Cs2PtTe2 (space group C2/m)
functional: PET-OMAD-S (machine-learned potential)
atomic volume: 36.9 Å³ per atom